Calculated properties

Task: estimate the ωB97M-V//ωB97X-D3(BJ) result for gaseous Mn(OAc) (name: (acetato)manganese) (remark: the quintet is spin-contaminated, so the true gap may differ much).
Answer: electronic energy of the S = 2 state relative to the S = 3 state 0.35 eV

Task: estimate the r2SCAN-D4//ωB97X-D3(BJ) result for gaseous MnBr (name: manganese monobromide) (remark: the quintet is spin-contaminated, so the true gap may differ much).
Answer: electronic energy of the S = 2 state relative to the S = 3 state 0.81 eV